First-principles data

| compound | symmetry | case | theory | remark | distance between Bi and its nearest neighbor Ge in the +1 charge state [angstrom] | Bi off-site displacement, q = +1 [angstrom] |
|---|---|---|---|---|---|---|
| Ge4SeS3 | P-1 | bismuth-on-sulfur substitution (BiS), atomically ordered alloy, substitution at the 2i Wyckoff site, 3 neighbouring Ge atoms, average site–Ge distance 2.43 Å | r²SCAN+rVV10 | this charge state isn't settled | 2.75 | 0.10 |